{"formula": "bare Mo(110) versus bare amorphous HfO2", "case": "initial uptake of MoCl5 after the inhibitor aniline (100 Pa; a full layer wherever it stays), precursor at 10 Pa", "xc": "transition-state theory on rev-vdW-DF2//r²SCAN+rVV10 (no better than guessing on published processes)", "remark": "this method missed its lab check on sticking probabilities; first steps on ideal surfaces, not a film's selectivity; one patch of a glass that a learned potential made; this approach missed its lab check on selectivity; uptake on bare HfO2 may be too high", "log10 of the uptake rate on Mo(110) over that on bare HfO2 (400 °C)": -3.4, "log10 of the uptake rate on Mo(110) over that on bare HfO2 (550 °C)": -3.6}